Computed values

Crystal & Space group & measured & Method & Enthalpy of formation [eV atom⁻¹] \\
\hline
LiNbO3 & C2/m & LiNbO3 (hexagonal, R3c): formation enthalpy = -1365.2 kJ/mol (298 K) & r²SCAN & -2.74 \\
Cs2KSb2Cl9 & P-3m1 & - & r²SCAN+rVV10 & -1.67 \\
BaPtIn6 & P4/mmm & - & r²SCAN & -0.53 \\
Ba2Ag7Ga2 & C2/m & - & r²SCAN & -0.17 \\
Hf2(AsO4)2(SO4) & Cc & - & r²SCAN & -2.24 \\
CsAgThS3 & Cmcm & - & r²SCAN+rVV10 & -1.66 \\
W2GaSi3 & P4mm & - & r²SCAN & -0.19 \\
Rb2PaTe3O12 & R-3m & - & r²SCAN & -1.81 \\
La4Mg7Ge6 & C2/m & - & r²SCAN & -0.67 \\
Ni2RuRh & I-4m2 & - & r²SCAN & 0.07 \\
DyVB4 & Pbam & - & r²SCAN & -0.79 \\
NaAg2ZnF6 & P21/c & - & r²SCAN & -1.99 \\
Sr2Mg6RhIr & Fm-3m & - & r²SCAN & -0.26 \\
LiEuYS3 & C2/m & - & r²SCAN & -2.23 \\
K2MgPu2Se6 & C2/m & - & r²SCAN+rVV10 & -1.55 \\
KLiSO4 & Pna21 & - & r²SCAN & -2.05 \\
LaMgPt2Al & I-4m2 & - & r²SCAN & -1.07 \\
CuMoO4 & P21/c & CuMoO4 (P-1): formation enthalpy = -226.6 kcal/mol & r²SCAN+U & -1.55 \\
PdAu2In2 & R-3m & - & r²SCAN & -0.27 \\
Ca2PdPt4Sb3 & P-4m2 & - & r²SCAN & -0.74 \\
MnAs4 & C2/m & - & r²SCAN & -0.10 \\
MgNi3Sn2 & P6/mmm & - & r²SCAN & -0.02 \\
C6H8MnN10O2 & Aea2 & - & r²SCAN+rVV10 & -0.21 \\
BaInSn2 & Pnma & - & r²SCAN & -0.49 \\
Ti5Si2Sb & I4/mcm & - & r²SCAN & -0.74 \\
Fe7Rh & Im-3m & - & r²SCAN & -0.07 \\
NiAuSe2 & R-3m & - & r²SCAN & -0.23 \\
MgAg2Ga & P4/mmm & - & r²SCAN & -0.10 \\
NaMoF6 & C2/m & - & r²SCAN+U & -2.80 \\
La3Ni2Pt13 & P6/mmm & - & r²SCAN & -0.79 \\
FeNi2 & Immm & - & r²SCAN & -0.09 \\
Zr3Cu4Sn4 & I-42m & - & r²SCAN & -0.32 \\